Simulation summary

| Crystal | Symmetry | Case | Method | Remark | Electronic DOS in a window of about ±0.2 eV centered on the Fermi energy [states/eV per atom] | Spin polarisation of the electronic states near the Fermi level [%] | Highest spin moment of any atom [μB] |
|---|---|---|---|---|---|---|---|
| (110) AlCoFe₂ surface | F4̄3m, cubic | 6.0-Å-thick slab | HISS | doubtful: the cells may be in different spin or electronic states, so their differences needn't come from the stated change | 0.253 | 9.06 | 3.182 |